Computed values

## Pb₄SnSe₄Te in Cm
DFT-HSE06 results
volume: 29.9 Å³ per atom

## In₄Ga₃N₇ in Cm, S dopant on a N site (S_N) (site 6 of 7), 1 of 21 replaced
DFT-r2SCAN results
lattice constant a: 5.902 Å
lattice constant b: 3.407 Å
lattice constant c: 19.84 Å
mean distance from the doped site to its 4 nearest neighbours: 2.477 Å
change in volume per atom: 3.043 %